[r2SCAN] (010) Zn5SeTe4 surface (space group No. 8), 4.2 Å slab: specific surface energy = 0.26 J/m^2
[PBEsol] (010) RbAu2AsS4 surface (space group No. 23), 11.8 Å slab: specific surface energy = 0.10 J/m^2
[PBEsol] CaPtAl (space group Pnma), (100) surface, 10.6 Å film: specific surface energy = 1.34 J/m^2
[rMS-RPBEl] (010) orthorhombic WP surface, 9.7 Å slab (remark: doubtful: it includes the strain energy of another functional's geometry): specific surface energy = 2.08 J/m^2
[PBEsol] Th2NBiO (space group I-4m2), (100) surface, 6.1 Å film: specific surface energy = 1.35 J/m^2
[r²SCAN+SOC] BaRh2Zn2 (space group I4/mmm), (100) surface, 4.5 Å film (remark: doubtful: it includes the strain energy of another functional's geometry): specific surface energy = 0.98 J/m^2
[HSE06] Ca3PdCu (space group P21/m), (010) surface, 6.3 Å film (remark: doubtful: it includes the strain energy of another functional's geometry): specific surface energy = 0.66 J/m^2
[PET-MAD-S 1.6 (machine-learned potential)] (100) Ag2Al surface (space group No. 15), 7.1 Å slab: specific surface energy = 1.12 J/m^2